Calculated properties

Crystal  Space group  System  Functional  ΔE_sub [eV]
Bi2O2Te  I4/mmm  Sb substituting for Te, 1 in 5  r²SCAN+rVV10  1.63